hexagonal Al3Cu2PdZr3 [P-62m, no. 189] / r2SCAN meta-GGA / lattice constant a: 6.586 angstrom / unit-cell edge length c: 4.049 angstrom
tetragonal Cu4Ni2Ca [I4/mmm, no. 139], point defect Au_Ni, site fraction 1/8 / SevenNet-0 (machine-learned potential) / substitution energy: -0.34 eV
rhombohedral Y3C2 [R-3m, no. 166] / SevenNet-l3i5 (machine-learned potential) / G_VRH: 30.86 GPa / isotropic Young's modulus in the Voigt–Reuss–Hill (VRH) scheme: 79.62 GPa / single-crystal elastic constant C11: 157.6 GPa / single-crystal elastic constant C12: 53.05 GPa / single-crystal elastic constant C13: 25.47 GPa / single-crystal elastic constant C33: 83.06 GPa
hexagonal Al2CaSi2 [P63/mmc, no. 194], point defect As_Si, site fraction 1/12 / DFT (PBEsol) / density of states within about 0.4 eV of the Fermi energy: 0.203 states/eV per atom
rhombohedral SnPbTe2 [R3m, no. 160], (11-20) surface, slab thickness = 8.8 Å / vdW-DF2 / E_vac − E_CBM: 4.07 eV
Sc3SeS2 [Immm], (100) surface, 3.7 Å film / DFT (PBEsol) / work function Φ: 3.16 eV
rhombohedral BiAlO3 [R3c], Ca substituting for Bi, 1 in 8 / PET-OMat-S (machine-learned potential) / substitution energy: -3.60 eV
tetragonal ZnPt4Ca2Si3 [P-4m2, no. 115] / r2SCAN meta-GGA / density of states within about 0.4 eV of the Fermi energy: 0.484 states/eV per atom
trigonal Zn2HgS2Se [P3m1, no. 156], (11-20) surface, slab thickness = 9.9 Å / SCAN+rVV10 / ionization potential (IP): 5.99 eV
triclinic Al3Ga7 [P-1, no. 2], neutral point defect V_Ga (site 3 of 4), 30 atoms per supercell / r2SCAN meta-GGA (remark: doubtful) / density of states within about 0.4 eV of the Fermi energy: 0.331 states/eV per atom
tetragonal ZnPt3V2 [P4/mmm, no. 123], (101) surface, slab thickness = 10.6 Å / r2SCAN meta-GGA (remark: doubtful) / work function Φ: 4.39 eV
rhombohedral SiO2 [R-3, no. 148] / r2SCAN meta-GGA / computed largest spacing between adjacent energy levels near the Fermi level: 6.431 eV / computed gap between the highest occupied and lowest unoccupied levels: 6.431 eV; vs experimental value: SiO2 (phase not stated): band gap = 8.95 eV
monoclinic Au3GaY4 [Cm, no. 8] / PET-OMAD-S (machine-learned potential) / Debye temperature from elastic constants: 194.2 K
Hf2Ga2Al [Fdd2], (100) surface, 9.3 Å film / r2SCAN meta-GGA / work function Φ: 4.05 eV
cubic Tl2PdF6 [Fm-3m, no. 225], (110) surface, slab thickness = 9.0 Å / r2SCAN meta-GGA / computed VBM–CBM gap: 2.06 eV
Y5NiPb3 [P63/mcm], Au substituting for Ni, 1 in 4 / HSE06 hybrid DFT / substitution energy: -0.71 eV
hexagonal In3Pd2Hf3 [P-62m, no. 189], (10-10) surface, slab thickness = 12.9 Å / AM05 / computed VBM–CBM gap: 0.00 eV
orthorhombic Zn2MgS3 [Cmc21, no. 36], (100) surface, slab thickness = 17.4 Å / LAK / E_vac − E_CBM: 3.18 eV
tetragonal Al4CoGd2Ge2 [I4/mmm, no. 139], (101) surface, slab thickness = 8.0 Å / HSE06 hybrid DFT / net magnetization: 1.72 μ_B/atom
monoclinic MoW4Si10 [C2/m, no. 12], (001) surface, slab thickness = 14.8 Å / r2SCAN meta-GGA / work function Φ: 5.13 eV
BeCdGe2P4 [I-4] / HSE06 hybrid DFT / computed largest spacing between adjacent energy levels near the Fermi level: 1.718 eV / computed gap between the highest occupied and lowest unoccupied levels: 1.718 eV
tetragonal SnSr2O4 [P42/ncm, no. 138], point defect P_Sn, site fraction 1/4 / MACE-MPA-0 (machine-learned potential) (remark: doubtful) / substitution energy: 0.23 eV
orthorhombic PuBr3 [Cmcm, no. 63], two-dimensional crystal, 2 layers thick / LDA (VWN) (remark: doubtful) / density of states within about 0.2 eV of the Fermi energy: 2.817 states/eV per atom / spin polarization near the Fermi level: 100 %
hexagonal Al3Ga2RuSc3 [P-62m, no. 189] / r2SCAN+SOC / density of states within about 0.4 eV of the Fermi energy: 0.517 states/eV per atom